| crystal | system | functional | remark | shortest bond length Ru-C [Å] | longest bond length Ru-C [Å] | shortest bond length Ru-Ir (to the surface) [Å] | longest bond length Ru-Ir (to the surface) [Å] | height above the adsorbate-free surface's top heavy atom [Å] |
|---|---|---|---|---|---|---|---|---|
| pristine Ir(111) | Ru atom (in C7H9Ru; bonded to 5 C, and to 4 Ir of the surface) of the adsorbed product of the step Ru(EtCp)2 → Ru(EtCp)* + EtCp*, coverage = 0.98/nm2 | r2SCAN+rVV10 | the product may have lower forms | 2.17 | 2.29 | 2.43 | 3.17 | 2.0 |